{"compound": "(001) tetragonal Li2MgPd2 surface", "space_group": "I4/mmm", "method": "RPBE", "remark": "on (001), next to Pd", "energy of H2's fragments side by side in RPBE [eV]": -0.57}
{"compound": "tetragonal NaBi", "space_group": "P4/mmm", "method": "r²SCAN", "energy of formation [eV/atom]": -0.39, "observed": "formation enthalpy -15.6 kcal/mol (298 K)"}
{"compound": "tetragonal Ni2CuZn4", "space_group": "I4/mmm", "method": "r²SCAN", "density [g/cm³]": 8.59, "energy above competing phases [meV/atom]": 32, "cohesive energy [eV/atom]": 2.90, "states at Fermi level [per eV per atom]": 0.40}
{"compound": "double perovskite La2MgZrO6", "method": "G₀W₀@r2SCAN (with r2SCAN's spin-orbit coupling added)", "calculated least direct gap by G0W0 with spin-orbit coupling [eV]": 7.17, "calculated excess of the least direct gap over the band gap by G0W0 with spin-orbit coupling [eV]": 0.03}
{"compound": "tetragonal CsRb5Mg5Br2Cl14", "space_group": "I4mm", "method": "evGW0 from r2SCAN", "least direct gap by evGW0 [eV]": 8.14}
{"compound": "AuWSbO6", "space_group": "C2221", "method": "r2SCAN+U", "net moment [μB/atom]": 0.00}
{"compound": "(001) monoclinic SrZr4N6 surface", "space_group": "P2/m", "method": "r²SCAN", "surface energy [J/m2]": 0.83}
{"compound": "cubic Mg17Zn12", "space_group": "I-43m", "method": "r²SCAN", "density [g/cm³]": 3.77, "energy above competing phases [meV/atom]": 32, "cohesive energy [eV/atom]": 1.68, "states at Fermi level [per eV per atom]": 0.32}
{"compound": "Zn3(BO3)2", "space_group": "P-1", "method": "evGW0 from r2SCAN", "least direct gap by evGW0 [eV]": 6.43}
{"compound": "CsCaYTe3", "space_group": "P21/m", "method": "r2SCAN+rVV10", "energy of formation [eV/atom]": -1.73}
{"compound": "monoclinic Ba2SnSiAs4", "space_group": "C2/c", "method": "r²SCAN", "shear modulus [GPa]": 23, "Young's modulus [GPa]": 58}
{"compound": "(101) monoclinic Rh5Bi8 surface", "space_group": "C2/m", "method": "r2SCAN+rVV10", "work function [eV]": 4.04}
{"compound": "(2-1-13) rhombohedral Bi3B4Br5 surface", "space_group": "R3", "method": "r2SCAN+rVV10", "remark": "perhaps lowered by a distortion", "surface energy [J/m2]": 0.29}
{"compound": "Hf2AlN MAX phase", "system": "compare: mixture", "method": "PBEsol against the same mixture relaxed again", "energy in PBEsol above the mixture of its competing phases [meV per atom]": 4}
{"compound": "rhombohedral Ca3Ta4O12F2", "space_group": "R-3m", "method": "r²SCAN", "net moment [μB/atom]": 0.00}
{"compound": "orthorhombic LiTa2N3", "space_group": "Pmmn", "method": "r²SCAN", "density [g/cm³]": 11.26, "energy above competing phases [meV/atom]": -3, "cohesive energy [eV/atom]": 6.66, "states at Fermi level [per eV per atom]": 0.02}
{"compound": "tetragonal ScOs4Si2", "space_group": "P4_2/mnm", "method": "r²SCAN", "density [g/cm³]": 13.56, "cohesive energy [eV/atom]": 6.96, "states at Fermi level [per eV per atom]": 0.52}
{"compound": "rhombohedral Mg2SnTe2I2", "space_group": "R-3m", "method": "G₀W₀@r2SCAN (with r2SCAN's spin-orbit coupling added)", "calculated least direct gap by G0W0 with spin-orbit coupling [eV]": 2.16, "calculated excess of the least direct gap over the band gap by G0W0 with spin-orbit coupling [eV]": 0.74}
{"compound": "Cd2SbI", "space_group": "I-42d", "method": "r2SCAN+rVV10", "shear modulus [GPa]": 8, "Young's modulus [GPa]": 22}
{"compound": "cubic MgNiAs", "space_group": "F-43m", "method": "r2SCAN+rVV10", "bulk modulus [GPa]": 107}
{"compound": "orthorhombic DyRuB2", "space_group": "Pnma", "method": "r²SCAN", "bulk modulus [GPa]": 196}
{"compound": "triclinic K12BaY13BiS25", "space_group": "P1", "method": "r²SCAN", "energy of formation [eV/atom]": -2.12}
{"compound": "rhombohedral Ag3SiO4", "space_group": "R3c", "method": "HSE06", "volume [Å³/atom]": 13.3}
{"compound": "triclinic AgV2O6", "space_group": "P-1", "method": "r2SCAN+U", "bulk modulus [GPa]": 99}